ωB97M-V//PBE0-D3(BJ) run on gas-phase reaction CH3CH2CH2CH3 → 2 C2H5 finished: ΔH_rxn at 298 K = 366.4 kJ/mol